At the r2SCAN+rVV10 level, the reaction Te-O + H2O → Te-OH + H-O of one molecule with one Te-O bond in a-TeO2 (at the top of the reaction barrier for one typical 1.86 Å bond, first shell of attacked Te: 4 O, of departing O: 2 Te, starting angle at O 156°) (remark: a learned potential made the glass; other bonds change too) shows a Bader charge on the attacked Te atom of 2.38 e, a QTAIM charge of the leaving O atom of -1.23 e, a QTAIM charge of the molecule's O atom of -1.28 e and a Bader charge on the transferred H atom of 0.64 e.